{"compound": "NbMo", "space_group": "Pm-3m", "system": "-3% uniaxial strain along [110], other dimensions held", "method": "PBEsol", "remark": "doubtful: differences from other cells or methods may come from unequal k-meshes, smearings or other settings", "lowest optical phonon frequency at Γ (imaginary shown as negative) [cm^-1]": 263.6}